Relaxed structures from a DFT study of C on Si's site near the interface of nitrided SiO2 on 4H-SiC(11-20)

They can include metastable forms and reference structures, such as a clean host or a free molecule. Learned potentials proposed many of the starting structures, and made any amorphous part.

A periodic cell (C137H8N24O120Si213), relaxed in HSE06:
502
Lattice="10.6618 10.0772 0 -10.6618 10.0772 0 0.2082 1.0451 27.3764" pbc="T T T"
Si -8.029 10.245 0.618
Si 2.631 10.246 0.618
C -7.94 12.206 0.583
C 2.721 12.207 0.584
Si 0.949 2.88 0.658
Si -0.711 5.386 0.696
Si -4.464 7.814 0.731
Si 6.2 7.814 0.733
C -4.36 9.688 0.721
C 6.302 9.688 0.721
Si -2.65 10.481 0.742
Si 8.013 10.48 0.743
Si 0.949 12.958 0.658
Si -0.711 15.464 0.695
Si 4.59 5.282 0.801
Si 0.937 7.842 0.789
Si -4.401 12.928 0.805
Si 6.261 12.928 0.805
Si 4.589 15.359 0.802
Si 0.94 17.918 0.789
N -4.453 4.601 0.92
N 0.873 4.641 0.871
N -6.033 7.032 0.93
N 4.63 7.032 0.928
N -0.647 7.133 0.92
N -9.655 9.602 0.872
N 1.005 9.603 0.873
N -2.817 12.227 0.933
N 7.845 12.226 0.933
N -4.452 14.678 0.92
N 0.873 14.718 0.872
N -0.646 17.211 0.92
C 0.038 2.125 2.148
C -1.729 4.665 2.136
C -7.043 9.655 2.142
C 3.618 9.655 2.141
C 0.038 12.203 2.148
C -1.729 14.743 2.136
Si 0.075 0.236 2.187
Si -1.753 2.774 2.192
C 3.58 4.638 2.236
Si -3.499 5.281 2.215
Si 1.817 5.27 2.218
C -3.455 7.168 2.167
C 1.878 7.15 2.233
C 7.209 7.168 2.171
Si -7.013 7.749 2.225
Si 3.649 7.749 2.223
Si -1.68 7.796 2.196
C -1.7 9.698 2.168
C 8.963 9.698 2.168
Si -5.287 10.338 2.217
Si 0.074 10.314 2.187
Si 5.375 10.337 2.216
Si -7.082 12.818 2.218
Si 3.579 12.819 2.218
Si -1.753 12.852 2.192
C 3.58 14.715 2.238
Si 1.817 15.347 2.219
Si -3.498 15.358 2.215
C 1.878 17.227 2.235
Si -1.678 17.873 2.197
C -5.319 12.22 2.264
C 5.342 12.219 2.263
Si 0.916 2.749 3.733
Si -0.841 5.28 3.735
Si -4.363 7.795 3.744
Si 6.3 7.795 3.748
C -4.376 9.687 3.741
C 6.287 9.687 3.74
Si -7.944 10.292 3.722
Si -2.594 10.323 3.743
Si 2.717 10.293 3.72
Si 8.068 10.323 3.743
C -7.972 12.191 3.739
C 2.69 12.191 3.739
Si 0.915 12.826 3.734
Si -0.841 15.357 3.735
C 0.932 4.641 3.759
C -4.379 4.657 3.773
Si 4.494 5.271 3.773
C -6.143 7.172 3.781
C -0.83 7.181 3.761
C 4.52 7.172 3.778
Si 0.958 7.791 3.763
C -9.724 9.684 3.752
C 0.937 9.684 3.752
C -2.601 12.225 3.762
C 8.061 12.225 3.762
Si -4.392 12.841 3.776
Si 6.27 12.841 3.775
C -4.378 14.735 3.772
C 0.933 14.719 3.76
Si 4.494 15.349 3.775
C -0.83 17.258 3.763
Si 0.958 17.868 3.766
Si 0.059 0.237 5.291
C 0.047 2.13 5.283
Si -1.725 2.759 5.297
C -1.724 4.648 5.28
C 3.603 4.637 5.296
Si -3.498 5.28 5.3
Si 1.826 5.27 5.291
C -3.486 7.174 5.285
C 1.844 7.167 5.293
C 7.177 7.175 5.293
Si -7.042 7.793 5.301
Si -1.713 7.797 5.294
Si 3.621 7.794 5.296
C -7.048 9.683 5.273
C -1.718 9.686 5.284
C 3.613 9.683 5.27
C 8.945 9.686 5.283
Si -5.269 10.313 5.281
Si 0.058 10.314 5.29
Si 5.393 10.313 5.279
C -5.283 12.208 5.297
C 0.047 12.207 5.283
C 5.378 12.208 5.297
Si -7.064 12.824 5.282
Si -1.725 12.836 5.297
Si 3.597 12.825 5.283
C -1.724 14.725 5.28
C 3.602 14.714 5.3
Si 1.826 15.347 5.294
Si -3.497 15.358 5.3
C 1.842 17.244 5.298
Si -1.712 17.875 5.295
Si 0.939 2.753 6.82
C -4.389 4.646 6.833
C 0.94 4.642 6.826
Si -0.832 5.277 6.82
Si 4.497 5.274 6.827
C -6.159 7.17 6.838
C -0.824 7.171 6.825
C 4.507 7.17 6.83
Si -4.382 7.795 6.821
Si 0.951 7.794 6.822
Si 6.28 7.796 6.829
C -9.715 9.682 6.831
C -4.385 9.684 6.818
C 0.946 9.682 6.83
C 6.277 9.684 6.815
Si -7.94 10.313 6.819
Si -2.608 10.316 6.822
Si 2.72 10.315 6.815
Si 8.053 10.318 6.818
C -7.947 12.206 6.825
C -2.616 12.21 6.832
C 2.713 12.207 6.824
C 8.045 12.211 6.831
Si -4.393 12.836 6.828
Si 0.938 12.831 6.821
Si 6.268 12.835 6.828
C -4.388 14.725 6.832
C 0.94 14.719 6.828
Si -0.832 15.354 6.82
Si 4.495 15.351 6.833
C -0.826 17.248 6.828
Si 0.949 17.871 6.828
C -3.486 7.168 8.35
C 1.843 7.17 8.347
Si 5.384 10.319 8.343
C 0.051 2.129 8.358
Si -1.725 2.754 8.366
C -1.722 4.642 8.358
C 3.606 4.645 8.357
Si -3.497 5.274 8.364
Si 1.831 5.275 8.356
C 7.173 7.171 8.373
Si -7.05 7.794 8.371
Si -1.71 7.792 8.359
Si 3.614 7.798 8.357
C -7.052 9.685 8.361
C -1.717 9.682 8.359
C 3.609 9.687 8.353
C 8.945 9.683 8.352
Si -5.274 10.317 8.351
Si 0.058 10.313 8.371
C -5.282 12.213 8.357
C 0.05 12.206 8.358
C 5.377 12.21 8.354
Si -7.058 12.833 8.365
Si -1.726 12.831 8.366
Si 3.602 12.833 8.365
C -1.724 14.719 8.355
C 3.603 14.721 8.365
Si -3.496 15.357 8.362
Si 1.827 15.351 8.362
C 1.832 17.246 8.361
Si -1.718 17.873 8.358
Si 0.058 20.391 8.37
Si 0.933 2.751 9.899
C -4.39 4.638 9.899
C 0.942 4.64 9.891
Si -0.834 5.267 9.897
Si 4.5 5.285 9.881
C -6.149 7.17 9.905
C -0.808 7.163 9.887
C 4.512 7.179 9.882
Si -4.371 7.793 9.883
Si 0.972 7.791 9.885
Si 6.274 7.808 9.904
C -9.715 9.68 9.919
C -4.381 9.682 9.877
C 0.95 9.681 9.919
C 6.279 9.687 9.862
Si -7.939 10.312 9.906
Si -2.605 10.314 9.896
Si 2.725 10.312 9.901
Si 8.056 10.314 9.884
C -7.95 12.211 9.911
C -2.621 12.21 9.903
C 2.71 12.207 9.909
C 8.043 12.205 9.9
Si -4.395 12.843 9.887
Si 0.931 12.827 9.899
Si 6.266 12.824 9.889
C -4.387 14.738 9.895
C 0.933 14.717 9.894
Si -0.845 15.349 9.894
Si 4.499 15.349 9.898
C -0.85 17.243 9.897
Si 0.943 17.867 9.896
C 0.041 2.123 11.431
C -1.735 4.627 11.442
C 3.629 4.669 11.42
Si -3.509 5.274 11.434
Si 1.846 5.268 11.414
C -3.472 7.172 11.407
C 1.889 7.175 11.399
Si -7.031 7.791 11.445
Si -1.682 7.791 11.419
Si 3.684 7.802 11.439
C -7.049 9.689 11.448
C -1.715 9.684 11.433
C 3.615 9.691 11.439
C 8.945 9.689 11.417
Si -5.263 10.317 11.404
Si 5.41 10.271 11.408
C -5.282 12.218 11.409
C 0.037 12.205 11.431
C 5.389 12.189 11.419
Si -7.066 12.846 11.448
Si -1.748 12.827 11.45
C -1.753 14.729 11.431
C 3.619 14.719 11.431
Si 1.831 15.336 11.423
Si -3.531 15.386 11.443
C 1.848 17.244 11.408
Si -1.731 17.882 11.433
Si -1.746 2.729 11.453
C 7.081 7.247 11.535
Si 0.06 10.305 11.47
Si 3.596 12.822 11.452
Si 0.057 20.382 11.466
Si -0.802 5.274 12.943
C -0.739 7.163 12.944
Si 1.039 7.788 12.949
C 6.339 7.779 12.881
C 6.309 9.474 12.911
C -4.363 9.684 12.939
Si -0.83 15.367 12.937
C -0.779 17.252 12.938
Si 0.894 2.716 12.996
C 0.947 4.62 12.957
Si 4.526 5.315 12.959
C -6.102 7.161 13.008
C 4.782 7.234 12.97
Si -4.334 7.787 12.96
Si -7.954 10.336 12.992
Si -2.586 10.292 12.996
Si 2.717 10.326 12.991
Si 8.052 10.25 12.973
C -7.991 12.223 13.026
C -2.646 12.196 13.018
C 2.661 12.208 13.028
C 8 12.166 13.02
Si -4.41 12.835 12.957
Si 0.883 12.794 12.998
Si 6.248 12.826 12.964
C -4.4 14.714 12.98
C 0.919 14.698 12.962
C 6.264 14.721 13.011
Si 4.476 15.352 12.993
Si 0.991 17.864 12.959
C 0.961 9.676 13.072
C 0.951 19.751 13.066
N -3.46 17.297 14.039
N 2.14 7.089 14.145
N -3.318 7.126 14.246
N -5.431 12.21 14.236
N 5.228 12.155 14.214
N 2.017 17.18 14.215
N -0.092 1.994 14.299
N 3.531 4.636 14.271
N -1.643 9.572 14.329
N 9.001 9.583 14.31
Si 5.375 10.376 14.326
N -0.104 12.088 14.305
N 3.477 14.682 14.299
Si -1.818 17.916 14.343
Si -3.407 5.371 14.447
Si 1.926 5.375 14.366
Si -1.708 7.809 14.409
Si 3.711 7.815 14.426
Si -5.312 10.449 14.354
Si -7 12.961 14.442
Si 1.862 15.448 14.394
Si -3.474 15.529 14.374
Si -1.675 2.745 14.51
C -1.651 4.654 14.525
Si -7.074 7.818 14.463
C -7.011 9.684 14.464
C 3.671 9.667 14.454
Si -1.691 12.859 14.506
Si 3.652 12.92 14.45
C -1.713 14.771 14.501
Si -0.074 20.398 14.543
Si -0.064 10.336 14.554
H -7.516 10.04 15.37
H 3.176 10.001 15.373
O -4.322 10.102 15.571
O 6.367 10.093 15.558
O 0.949 5.199 15.679
O -1.007 7.106 15.719
O 0.849 15.299 15.688
O -1.217 17.191 15.692
O -4.186 4.939 15.795
H 8.412 12.337 15.782
H -2.264 12.372 15.779
O -4.217 15.148 15.757
Si -0.656 5.502 15.884
O -6.501 7.326 15.9
O 4.236 7.33 15.883
Si -0.76 15.611 15.873
O -7.504 12.631 15.972
O 3.171 12.583 15.986
O 0.441 9.919 16.076
O 0.417 19.978 16.069
O 4.161 4.708 17.096
Si 6.39 10.029 17.142
O 4.162 14.752 17.1
Si -4.28 10.009 17.152
Si 5.74 15.132 17.208
Si -4.923 15.17 17.189
O -1.076 5.066 17.383
Si -6.038 7.596 17.42
Si 4.638 7.615 17.416
Si -7.314 13.424 17.389
Si 3.346 13.392 17.396
O -1.154 15.184 17.383
O -5.542 9.12 17.612
O 5.127 9.142 17.606
O -2.91 9.328 17.595
O 7.757 9.353 17.601
O -4.833 6.569 17.746
Si 0.527 9.989 17.711
O 6.405 11.511 17.731
Si 0.526 20.053 17.702
O 5.825 6.582 17.796
O -4.255 11.486 17.75
O 0.428 1.448 18.115
O 1.918 3.584 18.071
O 0.392 11.534 18.124
O 1.909 13.65 18.056
O -8.724 9.407 18.248
O -4.229 14.081 18.151
O 6.409 14.088 18.232
O 1.94 9.452 18.284
O 3.402 7.356 18.419
O -6.42 12.614 18.478
O 4.227 12.589 18.5
O 3.424 17.409 18.465
O -0.597 9.167 18.551
O -0.597 19.25 18.561
Si -4.812 12.667 18.665
Si 5.835 12.652 18.691
Si 0.96 2.672 19.003
Si -0.771 5.03 18.967
Si -2.143 9.295 19.008
Si 8.517 9.299 19.014
Si 0.937 12.762 18.997
Si -0.809 15.127 18.956
O 0.454 6.034 19.321
Si -7.93 8.501 19.335
Si 2.739 8.508 19.332
O 0.417 16.134 19.304
O -0.336 3.54 19.414
O -0.357 13.64 19.388
O -2.763 8.039 19.805
O -2.772 18.117 19.801
O -2.032 5.508 19.872
O -2.4 10.606 19.932
O -2.056 15.586 19.89
O 8.262 10.6 19.952
O -6.744 9.319 20.059
O 3.954 9.282 20.059
O 6.312 12.414 20.197
O -4.325 12.456 20.173
O -8.855 12.263 20.285
O 1.777 12.286 20.289
O 1.794 7.897 20.497
O 1.777 17.978 20.496
Si 0.669 6.779 20.744
Si 0.647 16.861 20.735
Si -2.22 6.866 20.756
Si -2.237 16.95 20.764
Si -3.461 11.318 20.934
Si 7.2 11.3 20.96
O -0.754 7.394 21.225
O -0.77 17.477 21.231
O -4.536 10.195 21.413
Si -6.111 9.8 21.458
Si 4.554 9.786 21.464
O 6.132 10.175 21.452
Si 2.338 11.929 21.746
O -6.93 11.129 21.831
O 3.721 11.119 21.793
Si -8.318 11.929 21.756
O 1.035 5.712 21.91
O 1.019 15.785 21.891
O -3.187 6.618 22.016
O -3.203 16.708 22.026
O -2.624 12.067 22.104
O 8.042 12.064 22.115
O -6.338 8.612 22.529
O 4.308 8.613 22.546
O -9.488 11.067 22.482
O 1.173 11.066 22.48
O 2.671 13.242 22.638
O -8.005 13.251 22.64
O -0.985 4.129 22.668
O -0.989 14.201 22.661
O -3.667 14.314 22.947
Si -2.344 3.289 23.046
Si -2.349 13.366 23.038
O 6.998 14.311 22.951
Si 0.181 5.164 23.177
Si 0.177 15.238 23.166
Si -3.817 5.814 23.287
Si -3.824 15.891 23.293
O -5.35 6.332 23.544
O 5.304 6.329 23.555
Si -5.718 7.906 23.836
Si 4.936 7.903 23.848
O -0.471 6.376 23.993
O -0.475 16.446 23.988
O -4.265 8.545 24.07
O 6.388 8.543 24.08
Si -9.644 10.858 24.077
Si 1.018 10.86 24.075
Si 2.321 3.4 24.205
Si 2.324 13.476 24.199
O 1.213 14.627 24.233
O 1.208 4.55 24.251
O -0.531 10.742 24.446
O 10.132 10.739 24.448
O -8.766 9.601 24.54
O 1.895 9.603 24.538
O -2.1 12.863 24.563
O 8.567 12.864 24.57
O -2.964 6.004 24.66
O -2.967 16.077 24.664
O -9.013 12.147 24.824
O 1.647 12.15 24.822
O -3.104 10.526 25.035
O 7.56 10.524 25.034
Si -1.56 6.67 25.127
O -6.662 8.244 25.121
O 3.994 8.239 25.133
O -1.775 8.268 25.07
O -7.063 13.828 25.111
O 3.597 13.83 25.111
Si -1.561 16.744 25.125
O -1.776 18.341 25.062
Si -3.231 8.939 25.216
Si 7.431 8.937 25.217
Si -1.776 11.421 25.202
Si 8.887 11.418 25.204
Si -7.818 9.183 25.776
Si 2.839 9.184 25.778
O -1.125 6.133 26.592
O -3.76 8.406 26.639
O 6.913 8.405 26.644
O -7.275 10.495 26.628
O 3.383 10.495 26.629
Si -6.619 14.071 26.641
Si 4.042 14.072 26.641
O -1.123 16.211 26.59
H 0.419 3.617 26.798
O 1.883 8.378 26.806
O -1.504 11.416 26.788
O 9.16 11.411 26.79
H 0.419 13.696 26.797
O 1.891 18.454 26.807
O 4.115 5.618 26.869
O -5.07 13.551 26.854
O 5.591 13.551 26.853
O 4.114 15.696 26.871
H -4.691 11.078 27.207
H 5.971 11.077 27.207

A periodic cell (C137H8N24O120Si213, charge -1, net moment 1 μB), relaxed in HSE06:
502
Lattice="10.6618 10.0772 0 -10.6618 10.0772 0 0.2082 1.0451 27.3764" pbc="T T T"
Si -8.031 10.245 0.62
Si 2.629 10.246 0.613
C -7.942 12.207 0.584
C 2.718 12.209 0.579
Si 0.947 2.883 0.659
Si -0.712 5.388 0.695
Si -4.466 7.818 0.732
Si 6.198 7.816 0.731
C -4.365 9.692 0.721
C 6.3 9.69 0.717
Si -2.654 10.484 0.743
Si 8.01 10.483 0.742
Si 0.945 12.962 0.657
Si -0.716 15.466 0.7
Si 4.587 5.285 0.803
Si 0.936 7.843 0.786
Si -4.404 12.931 0.809
Si 6.259 12.931 0.804
Si 4.586 15.362 0.801
Si 0.936 17.92 0.792
N -4.455 4.605 0.917
N 0.871 4.643 0.871
N -6.036 7.036 0.928
N 4.627 7.035 0.924
N -0.65 7.136 0.916
N -9.658 9.604 0.872
N 1.002 9.605 0.867
N -2.82 12.23 0.933
N 7.843 12.23 0.931
N -4.455 14.682 0.922
N 0.869 14.722 0.872
N -0.65 17.213 0.921
C 0.035 2.128 2.148
C -1.732 4.669 2.133
C -7.047 9.659 2.144
C 3.615 9.659 2.136
C 0.034 12.206 2.145
C -1.733 14.746 2.14
Si 0.072 0.239 2.189
Si -1.756 2.778 2.192
C 3.577 4.642 2.237
Si -3.502 5.285 2.214
Si 1.814 5.273 2.219
C -3.458 7.172 2.167
C 1.874 7.154 2.23
C 7.205 7.171 2.168
Si -7.017 7.752 2.226
Si -1.683 7.799 2.194
Si 3.646 7.752 2.221
C -1.704 9.702 2.166
C 8.96 9.702 2.167
Si -5.291 10.342 2.219
Si 0.071 10.317 2.184
Si 5.372 10.341 2.212
Si -7.086 12.822 2.221
Si 3.576 12.822 2.216
Si -1.757 12.856 2.195
C 3.576 14.719 2.235
Si -3.502 15.362 2.22
Si 1.812 15.351 2.221
C 1.874 17.231 2.237
Si -1.682 17.876 2.2
C -5.323 12.224 2.266
C 5.339 12.223 2.259
Si 0.912 2.753 3.736
Si -0.845 5.285 3.735
Si -4.368 7.8 3.745
Si 6.297 7.799 3.746
C -4.381 9.693 3.741
C 0.933 9.689 3.747
C 6.283 9.692 3.734
Si -7.948 10.297 3.725
Si -2.599 10.328 3.745
Si 2.713 10.297 3.716
Si 8.065 10.327 3.744
C -7.976 12.196 3.74
C 2.685 12.196 3.734
Si 0.911 12.831 3.733
Si -0.846 15.362 3.741
C 0.929 4.646 3.758
C -4.382 4.663 3.769
Si 4.49 5.276 3.776
C -6.148 7.177 3.78
C -0.835 7.186 3.758
C 4.516 7.176 3.773
Si 0.953 7.795 3.761
C -9.728 9.688 3.753
C -2.605 12.23 3.764
C 8.058 12.229 3.761
Si -4.396 12.847 3.781
Si 6.266 12.846 3.773
C -4.382 14.74 3.776
C 0.928 14.724 3.76
Si 4.489 15.353 3.774
C -0.834 17.263 3.765
Si 0.954 17.872 3.77
Si 0.055 0.241 5.295
C 0.044 2.135 5.284
Si -1.729 2.763 5.298
C 3.599 4.642 5.297
C -1.728 4.653 5.277
Si -3.502 5.287 5.298
Si 1.822 5.275 5.292
C -3.492 7.181 5.283
C 1.838 7.172 5.287
C 7.173 7.18 5.287
Si -7.048 7.799 5.303
Si -1.718 7.803 5.293
Si 3.616 7.799 5.292
C -7.053 9.688 5.274
C -1.724 9.692 5.283
C 3.608 9.689 5.262
C 8.941 9.691 5.284
Si -5.274 10.32 5.285
Si 0.052 10.32 5.288
Si 5.389 10.318 5.275
C -5.287 12.215 5.301
C 0.041 12.213 5.28
C 5.374 12.214 5.291
Si -7.068 12.83 5.287
Si -1.73 12.842 5.302
Si 3.592 12.831 5.28
C -1.729 14.731 5.285
C 3.598 14.721 5.296
Si -3.502 15.364 5.308
Si 1.82 15.353 5.297
C 1.836 17.25 5.3
Si -1.716 17.879 5.302
Si 0.936 2.758 6.825
C 0.937 4.646 6.824
C -4.393 4.654 6.827
Si -0.835 5.282 6.82
Si 4.493 5.28 6.832
C -6.166 7.177 6.837
C -0.831 7.176 6.82
C 4.5 7.176 6.821
Si -4.389 7.803 6.821
Si 0.944 7.8 6.818
Si 6.275 7.802 6.824
C -9.719 9.688 6.834
C -4.392 9.692 6.819
C 0.939 9.689 6.823
C 6.272 9.69 6.806
Si -7.945 10.319 6.825
Si -2.615 10.324 6.825
Si 2.713 10.322 6.809
Si 8.049 10.322 6.825
C -7.95 12.212 6.828
C -2.621 12.218 6.835
C 2.706 12.215 6.816
C 8.041 12.216 6.83
Si -4.397 12.844 6.837
Si 0.931 12.839 6.821
Si 6.264 12.842 6.824
C -4.392 14.732 6.84
C 0.934 14.726 6.829
Si -0.839 15.361 6.831
Si 4.49 15.358 6.831
C -0.833 17.255 6.836
Si 0.942 17.876 6.835
C -3.494 7.177 8.344
C 1.834 7.175 8.336
Si 3.606 7.805 8.348
C 3.601 9.695 8.341
Si 5.378 10.328 8.334
C 5.37 12.22 8.343
C 0.049 2.133 8.36
Si -1.728 2.756 8.37
C -1.725 4.646 8.354
C 3.603 4.65 8.36
Si -3.499 5.284 8.359
Si 1.829 5.279 8.357
C 7.164 7.181 8.36
Si -7.059 7.802 8.375
Si -1.72 7.799 8.355
C -7.056 9.693 8.364
C -1.724 9.69 8.357
C 8.94 9.689 8.359
Si -5.279 10.327 8.359
Si 0.049 10.322 8.367
C -5.283 12.223 8.366
C 0.042 12.214 8.354
Si -7.061 12.84 8.373
Si -1.732 12.842 8.375
Si 3.595 12.843 8.359
C -1.73 14.729 8.366
C 3.598 14.731 8.358
Si -3.502 15.368 8.38
Si 1.819 15.36 8.367
C 1.822 17.254 8.367
Si -1.728 17.877 8.374
Si 0.053 20.394 8.379
C 6.271 9.701 9.847
Si 0.931 2.751 9.905
C 0.942 4.641 9.889
C -4.389 4.651 9.887
Si -0.835 5.267 9.896
Si 4.5 5.293 9.89
C -6.151 7.179 9.901
C -0.823 7.165 9.876
C 4.499 7.186 9.866
Si -4.375 7.802 9.882
Si 0.952 7.797 9.871
Si 6.262 7.821 9.894
C -9.72 9.684 9.925
C -4.384 9.691 9.88
C 0.938 9.688 9.906
Si -7.943 10.318 9.916
Si -2.609 10.325 9.9
Si 2.709 10.326 9.886
Si 8.049 10.314 9.9
C -7.949 12.217 9.917
C -2.623 12.22 9.913
C 2.7 12.22 9.895
C 8.039 12.208 9.901
Si 0.921 12.839 9.898
Si 6.263 12.839 9.877
Si -4.395 12.861 9.905
C 0.925 14.727 9.895
C -4.385 14.756 9.921
Si -0.857 15.361 9.917
Si 4.498 15.359 9.891
C -0.872 17.253 9.922
Si 0.927 17.871 9.911
C 0.04 2.12 11.435
C -1.735 4.622 11.437
C 3.638 4.678 11.433
Si -3.504 5.276 11.426
Si 1.85 5.272 11.414
C -3.474 7.175 11.401
C 1.857 7.176 11.371
Si -7.033 7.797 11.447
Si -1.687 7.795 11.415
Si 3.639 7.82 11.401
C -1.72 9.688 11.432
C 3.597 9.71 11.413
C 8.938 9.685 11.438
Si -5.26 10.33 11.414
Si 5.386 10.316 11.372
C -5.273 12.232 11.427
C 0.033 12.212 11.429
C 5.376 12.222 11.393
Si 3.59 12.839 11.437
C 3.619 14.732 11.417
Si 1.831 15.344 11.425
C 1.849 17.25 11.411
Si -1.75 2.717 11.461
C 7.036 7.285 11.54
C -7.046 9.696 11.452
Si 0.053 10.312 11.465
Si -1.754 12.842 11.469
Si -7.06 12.857 11.46
C -1.758 14.745 11.456
Si -3.542 15.419 11.504
Si -1.756 17.88 11.492
Si 0.051 20.375 11.483
C 6.046 7.989 12.524
Si -0.802 5.271 12.937
C -0.746 7.159 12.935
C 4.712 7.283 12.898
Si 1.03 7.783 12.93
C 6.254 9.516 12.851
C -4.36 9.687 12.945
Si 6.251 12.821 12.948
Si 0.893 2.714 13
C 0.947 4.619 12.953
Si 4.557 5.343 12.976
C -6.095 7.162 13.001
Si -4.333 7.791 12.957
Si 8.047 10.199 13.015
Si -7.954 10.337 12.999
Si -2.583 10.299 13.003
Si 2.711 10.331 12.971
C 7.995 12.142 13.026
C -7.99 12.227 13.031
C -2.633 12.201 13.042
C 2.667 12.211 13.009
Si 0.894 12.793 12.994
Si -4.397 12.865 12.988
C 0.939 14.694 12.96
C 6.276 14.719 12.995
Si -0.819 15.362 12.975
Si 4.493 15.352 12.975
C -0.776 17.242 12.966
Si 0.986 17.85 12.974
C 0.96 9.666 13.054
C -4.367 14.744 13.051
C 0.958 19.746 13.074
N 2.121 7.091 14.131
N -3.318 7.124 14.241
N -5.437 12.21 14.239
N 5.229 12.155 14.194
N 2.035 17.155 14.214
N -0.093 1.991 14.301
N 3.533 4.652 14.274
N -1.638 9.563 14.327
Si 5.361 10.375 14.297
N -0.067 12.053 14.299
N 3.52 14.671 14.28
Si -3.403 5.368 14.434
Si 1.927 5.379 14.361
Si -1.709 7.804 14.403
Si 3.693 7.826 14.393
N 9.023 9.546 14.35
C 3.656 9.676 14.441
Si -5.313 10.455 14.358
Si 3.663 12.915 14.43
Si -6.997 12.974 14.444
Si 1.91 15.419 14.388
Si -1.678 2.735 14.507
C -1.65 4.648 14.517
Si -7.068 7.81 14.461
C -7.006 9.678 14.467
Si -0.049 10.314 14.543
Si -1.637 12.835 14.538
Si -3.369 15.488 14.541
Si -1.726 17.826 14.511
C -1.607 14.708 14.562
N -3.226 17.134 14.562
Si -0.075 20.388 14.551
H -7.516 10.031 15.373
H 3.161 10.012 15.358
O 6.371 10.108 15.518
O -4.322 10.117 15.581
O 0.949 5.196 15.677
O -1.01 7.097 15.715
O 0.997 15.155 15.722
O -0.765 17.191 15.73
O -4.183 4.934 15.781
O 4.212 7.317 15.846
H -2.204 12.303 15.796
H 8.414 12.344 15.787
O -4.184 14.827 15.809
Si -0.657 5.493 15.875
O -6.48 7.319 15.896
Si -0.597 15.57 15.899
O -7.515 12.63 15.968
O 3.174 12.579 15.965
O 0.447 9.889 16.07
O 0.459 19.999 16.076
O 4.162 4.679 17.132
Si 6.426 9.998 17.096
O 4.173 14.74 17.097
Si -4.275 10.014 17.16
Si -4.902 15.084 17.203
Si 5.75 15.115 17.197
O -1.078 5.053 17.376
Si -6.022 7.582 17.416
Si 4.684 7.573 17.361
Si -7.325 13.402 17.394
Si 3.358 13.377 17.378
O -1.061 15.135 17.396
O -5.523 9.103 17.62
O 5.178 9.097 17.571
O -2.898 9.337 17.596
O 7.801 9.338 17.564
O -4.823 6.548 17.749
O 5.873 6.535 17.7
Si 0.546 9.96 17.7
O 6.435 11.472 17.716
Si 0.546 20.038 17.703
O -4.259 11.48 17.784
O 0.418 1.423 18.148
O 1.903 3.567 18.071
O 0.434 11.505 18.124
O 1.937 13.63 18.073
O 6.426 14.059 18.208
O -8.699 9.412 18.264
O 1.956 9.395 18.255
O -4.279 14.072 18.296
O 3.474 7.327 18.41
O -6.456 12.56 18.483
O 4.249 12.557 18.464
O 3.437 17.398 18.462
O -0.586 9.162 18.558
O -0.569 19.217 18.559
Si -4.854 12.632 18.716
Si 5.855 12.619 18.658
Si 0.954 2.657 19.011
Si -0.769 5.014 18.957
Si -2.134 9.293 19.007
Si 8.539 9.272 18.986
Si 0.971 12.731 19.003
Si -0.757 15.093 18.97
O 0.462 6.014 19.307
Si -7.909 8.49 19.336
Si 2.78 8.472 19.303
O 0.464 16.103 19.33
O -0.343 3.527 19.419
O -0.315 13.606 19.425
O -2.75 8.03 19.802
O -2.754 18.087 19.771
O -2.024 5.5 19.87
O -2.406 10.591 19.948
O 8.277 10.567 19.936
O -2.015 15.56 19.889
O 3.965 9.285 20.041
O -6.712 9.289 20.068
O -4.395 12.381 20.23
O 6.326 12.388 20.17
O 1.817 12.243 20.288
O -8.854 12.265 20.298
O 1.835 7.857 20.471
O 1.798 17.974 20.505
Si 0.69 6.761 20.725
Si -2.216 16.93 20.745
Si 0.67 16.855 20.746
Si -2.201 6.859 20.75
Si 7.215 11.276 20.934
Si -3.469 11.28 20.962
O -0.729 7.384 21.21
O -0.755 17.467 21.226
O 6.148 10.155 21.441
Si -6.101 9.771 21.475
Si 4.57 9.768 21.451
O -4.518 10.142 21.47
O -6.925 11.104 21.829
O 3.74 11.094 21.817
Si -8.307 11.915 21.758
Si 2.359 11.905 21.752
O 1.046 5.697 21.9
O 1.039 15.791 21.916
O -3.165 6.615 22.018
O -3.189 16.695 22.007
O -2.618 12.052 22.11
O 8.052 12.05 22.092
O -6.354 8.59 22.549
O 4.321 8.588 22.527
O -9.48 11.059 22.488
O 1.183 11.054 22.484
O -7.983 13.233 22.646
O 2.682 13.224 22.64
O -0.977 4.117 22.652
O -0.983 14.198 22.663
O -3.66 14.305 22.938
O 7.01 14.301 22.934
Si -2.336 3.274 23.023
Si -2.343 13.358 23.034
Si 0.188 5.152 23.163
Si 0.185 15.231 23.173
Si -3.803 5.803 23.279
Si -3.812 15.885 23.276
O -5.338 6.318 23.544
O 5.316 6.319 23.545
Si -5.719 7.887 23.849
Si 4.942 7.891 23.837
O -0.465 6.363 23.984
O -0.463 16.438 24.002
O -4.269 8.532 24.081
O 6.392 8.536 24.075
Si -9.634 10.849 24.082
Si 1.024 10.85 24.078
Si 2.329 3.39 24.205
O 1.211 4.535 24.239
Si 2.332 13.463 24.199
O 1.214 14.607 24.238
O -8.754 9.593 24.542
O 1.895 9.588 24.539
O -0.525 10.739 24.451
O 10.142 10.728 24.456
O 8.574 12.851 24.549
O -2.097 12.86 24.561
O -2.954 5.987 24.656
O -2.96 16.07 24.651
O -9.005 12.139 24.83
O 1.662 12.135 24.826
O -3.097 10.517 25.027
O 7.566 10.518 25.027
Si -1.552 6.659 25.119
O -6.66 8.225 25.137
O 3.997 8.233 25.122
O -1.774 8.256 25.06
O -7.062 13.829 25.115
O 3.603 13.827 25.109
Si -1.56 16.737 25.126
O -1.776 18.335 25.062
Si -3.227 8.931 25.216
Si 7.432 8.932 25.214
Si -1.774 11.417 25.201
Si 8.892 11.413 25.199
Si -7.814 9.174 25.784
Si 2.844 9.175 25.777
O -1.118 6.131 26.587
O -3.749 8.408 26.644
O 6.91 8.406 26.641
O -7.274 10.489 26.633
O 3.384 10.49 26.626
Si -6.62 14.073 26.645
Si 4.041 14.073 26.64
O -1.132 16.21 26.596
H 0.418 3.62 26.797
O 1.887 8.373 26.807
O -1.509 11.416 26.788
O 9.155 11.417 26.786
H 0.416 13.7 26.795
O 1.886 18.452 26.811
O 4.113 5.62 26.87
O -5.071 13.553 26.856
O 5.591 13.554 26.851
O 4.112 15.698 26.868
H -4.697 11.082 27.207
H 5.97 11.079 27.201
